Computed values

Task: estimate the r2SCAN+rVV10 result for CH6MnN10 (P21/c, No. 14).
Answer: electron DOS effective mass 3.5 m0, conduction-band effective DOS at 300 K 1.7e+20 cm⁻³, E(next same-spin CB) − E(lowest CB) 0.00 eV, m_h* 5.4 m0, m*_DOS,h 7.8 m0 and effective density of states at the valence band edge at 300 K 5.5e+20 cm⁻³

Task: estimate the r2SCAN+U result for CsMnMo2O8 (C2/m, No. 12).
Answer: electron DOS effective mass 15 m0, conduction-band effective DOS at 300 K 1.4e+21 cm⁻³, E(next same-spin CB) − E(lowest CB) 1.43 eV, m_h* 24 m0, m*_DOS,h 11 m0 and effective density of states at the valence band edge at 300 K 9.3e+20 cm⁻³

Q: What does r2SCAN+rVV10 give for Fr2LiLaBr6 (Fm-3m)?
A: The electron DOS effective mass is 26 m0, the conduction-band effective DOS at 300 K is 3.3e+21 cm⁻³, the energy of the next conduction band above the lowest one is 0.06 eV, the m_h* is 1.8 m0, the m*_DOS,h is 7.2 m0 and the effective density of states at the valence band edge at 300 K is 4.9e+20 cm⁻³.

Q: What does r2SCAN give for BaLaAlO4 (P212121, No. 19)?
A: The electron DOS effective mass is 3.4 m0, the conduction-band effective DOS at 300 K is 1.5e+20 cm⁻³, the energy of the next conduction band above the lowest one is 0.05 eV, the m_h* is 4.2 m0, the m*_DOS,h is 11 m0 and the effective density of states at the valence band edge at 300 K is 8.9e+20 cm⁻³.

Q: What does r2SCAN give for CaP4 (P21/c, No. 14)?
A: The electron DOS effective mass is 1.8 m0, the conduction-band effective DOS at 300 K is 6.1e+19 cm⁻³, the energy of the next conduction band above the lowest one is 0.84 eV, the m_h* is 0.65 m0, the m*_DOS,h is 0.69 m0 and the effective density of states at the valence band edge at 300 K is 1.4e+19 cm⁻³.

Task: estimate the r2SCAN result for TlPdRhF6 (P312, No. 149).
Answer: electron DOS effective mass 33 m0, conduction-band effective DOS at 300 K 4.7e+21 cm⁻³, E(next same-spin CB) − E(lowest CB) 0.00 eV, m_h* 4.7 m0, m*_DOS,h 5.9 m0 and effective density of states at the valence band edge at 300 K 3.6e+20 cm⁻³

Q: What does r2SCAN+rVV10 give for Al(NH3)2I3 (C2/m)?
A: The electron DOS effective mass is 0.46 m0, the conduction-band effective DOS at 300 K is 7.8e+18 cm⁻³, the energy of the next conduction band above the lowest one is 1.59 eV, the m_h* is 1.9 m0, the m*_DOS,h is 4.2 m0 and the effective density of states at the valence band edge at 300 K is 2.2e+20 cm⁻³.

Task: estimate the r2SCAN result for TlCaRhF6 (Imma, No. 74).
Answer: electron DOS effective mass 6.1 m0, conduction-band effective DOS at 300 K 3.8e+20 cm⁻³, energy of the next conduction band above the lowest one 0.88 eV, m_h* 4.4 m0, m*_DOS,h 9.5 m0 and effective density of states at the valence band edge at 300 K 7.4e+20 cm⁻³

Q: What does r2SCAN+rVV10 give for Ba2ZrTe4 (P21/m, No. 11)?
A: The electron DOS effective mass is 1.0 m0, the conduction-band effective DOS at 300 K is 2.5e+19 cm⁻³, the energy of the next conduction band above the lowest one is 0.26 eV, the m_h* is 0.86 m0, the m*_DOS,h is 1.8 m0 and the effective density of states at the valence band edge at 300 K is 6e+19 cm⁻³.

Task: estimate the r2SCAN+rVV10 result for C17H15ClO (P-1).
Answer: electron DOS effective mass 5.9 m0, conduction-band effective DOS at 300 K 3.6e+20 cm⁻³, energy of the next conduction band above the lowest one 0.38 eV, m_h* 4.7 m0, m*_DOS,h 5.8 m0 and effective density of states at the valence band edge at 300 K 3.5e+20 cm⁻³

Q: What does r2SCAN+rVV10 give for HgGeAsBr (P3m1, No. 156)?
A: The electron DOS effective mass is 1.4 m0, the conduction-band effective DOS at 300 K is 4.4e+19 cm⁻³, the energy of the next conduction band above the lowest one is 0.85 eV, the m_h* is 0.54 m0, the m*_DOS,h is 2.8 m0 and the effective density of states at the valence band edge at 300 K is 1.2e+20 cm⁻³.

Task: estimate the r2SCAN+rVV10 result for C22H24Cl4Cu2N6S2 (P-1, No. 2).
Answer: electron DOS effective mass 21 m0, conduction-band effective DOS at 300 K 2.3e+21 cm⁻³, E(next same-spin CB) − E(lowest CB) 0.75 eV, m*_DOS,h 13 m0, effective density of states at the valence band edge at 300 K 1.2e+21 cm⁻³ and splitting between the top valence band and the next same-spin band 0.07 eV